First-principles data

* CoPd2Se6 (C2/m): r²SCAN+rVV10 calculated bandgap energy 0.0 eV
* SnNi2Y (P6_3/mmc): DFT (r2SCAN) (remark: metallic, and in good metals electrons carry most of the heat) bulk modulus divided by modulus of rigidity 1.99, P-wave velocity VP 4.85 km s⁻¹, vt 2.66 km s⁻¹, average speed of sound 2.96 km s⁻¹, θD 339 K, minimum lattice thermal conductivity κ_min 0.84 W m-1 K-1
* MgCa3O4 (Cmmm): DFT (r2SCAN) VB1–VB2 splitting 0.00 eV
* Mg3AgAu5 (P63/mcm): DFT (r2SCAN) E_form -0.4 eV/atom
* RbMnSeCl6 (P1): hybrid DFT (HSE06) calculated lowest direct bandgap 1.38 eV
* AuAg5Sr6 (Cmmm): DFT (r2SCAN) average Bader volume per Sr atom 21.1 Å³, average Bader volume per Ag atom 36.9 Å³, average Bader volume per Au atom 39.3 Å³
* MgMn2O4 (Cc): r²SCAN+U E_form -2.3 eV/atom
* RbIn3Br4 (Cmmm): r²SCAN+rVV10 VB1–VB2 splitting 0.96 eV
* TlCsSiF6 (P312): DFT (r2SCAN) minimum silicon–fluorine bond distance d_min 1.70 angstrom, minimum thallium–fluorine bond distance d_min 2.72 angstrom, minimum cesium–fluorine bond distance d_min 3.06 angstrom
* AuMg3 (P6_3cm): DFT (r2SCAN) N(EF) 0.28 per eV per atom
* AlPdCaGe2 (I-4m2): DFT (r2SCAN) L* 73, CIE a* 1, CIELAB yellow-blue coordinate b* -4, CIELAB chroma C* 4
* Ba4Cu3In (Pmm2): DFT (r2SCAN) reflectance at 450 nm 38 %, reflectance at 550 nm 53 %, reflectance at 633 nm 58 %, reflectance at 650 nm 58 %
* C16H13F6N5O (P1): r²SCAN+rVV10 density of states effective mass for electrons 3.0 m_e, effective conduction band density of states (300 K) 1.3e+20 cm⁻³, gap to the next-higher conduction band 0.16 eV, effective mass of holes 3.2 m_e, mdh* 3.5 m_e, VB effective density of states at 300 K 1.7e+20 cm⁻³
* SCl3AsF6 (P2_12_12_1): r²SCAN+rVV10 E_form -1.6 eV/atom
* AuAg5Pd6 (Cmmm): DFT (r2SCAN) real relative permittivity (n² − k²) at 633 nm -6.1, imaginary part of the dielectric function at 633 nm 14
* AuCaGe2 (Cmcm): DFT (r2SCAN) number of electrons in occupied 5d states per Au atom 9.6, EF-referenced center of mass of the occupied Au 5d partial DOS -5.52 eV, number of electrons in occupied 4s states per Ge atom 1.6, EF-referenced center of mass of the occupied Ge 4s partial DOS -8.80 eV, number of electrons in occupied 4p states per Ge atom 3.2, EF-referenced center of mass of the occupied Ge 4p partial DOS -3.46 eV
* MgAgAs-type SnAuHo: DFT (r2SCAN) minimum gold–tin bond distance d_min 2.88 angstrom, minimum holmium–gold bond distance d_min 2.88 angstrom
* Ra2Rh3O8 (P-1): DFT (r2SCAN) density of states effective mass for electrons 4.4 m_e, effective conduction band density of states (300 K) 2.3e+20 cm⁻³, energy separation to the next conduction band of the same spin 0.04 eV, effective mass of holes 4.3 m_e, mdh* 7.0 m_e, VB effective density of states at 300 K 4.6e+20 cm⁻³
* AlBa2LiS4 (P2_1/m): r²SCAN+rVV10 shifted to the HSE06 gap n (E ∥ b, λ = 589 nm) 2.17, refractive index at 589 nm nearly parallel to a* 2.21, principal index of refraction at λ = 589 nm with vibration direction 8° from c 2.21
* Al2Zn4MgBa (R-3m): DFT (r2SCAN) σ_abs/V for a small spherical nanoparticle in water at λ = 400–700 nm 9.2 μm²/μm³, σ_abs/V for a small spherical nanoparticle in water at λ = 700–1350 nm 4.0 μm²/μm³
* Mn2CaSrO6 (Cmmm): r²SCAN+U c-axis hole mass mh,c 0.87 m_e, effective mass of holes in the a direction 1.9 m_e, hole effective mass along b 3.6 m_e
* NaAl(SeO4)2 (C2/m): DFT (r2SCAN) bulk modulus divided by modulus of rigidity 1.32, P-wave velocity VP 5.05 km s⁻¹, vt 3.10 km s⁻¹, average speed of sound 3.42 km s⁻¹, θD 437 K, minimum lattice thermal conductivity κ_min 1.2 W m-1 K-1
* TiMgLa2O6 (C2/m): hybrid DFT (HSE06) calculated bandgap energy 5.0 eV
* Ta2CaLiO6F (Imma): r²SCAN shifted to the HSE06 gap a-axis refractive index at 589 nm 1.97, n (E ∥ b, λ = 589 nm) 2.02, refractive index along the c axis at 589 nm 1.99